compound & symmetry & functional & result \\
\hline
SrIr$_{2}$In$_{5}$(010) slab & Immm, no. 71 & r2SCAN & surface energy 0.78 J/m2 \\
FeCo$_{4}$Ga$_{5}$ & P4/mmm, no. 123 & r2SCAN & shear modulus 86 GPa; Young's modulus 220 GPa \\